With r²SCAN, we obtain for delafossite AgAlO2 (R-3m) an E_f of -2.2 eV/atom. With r²SCAN+rVV10, we obtain for Rb2LiTlCl6 (Fm-3m) an E_f of -1.8 eV/atom.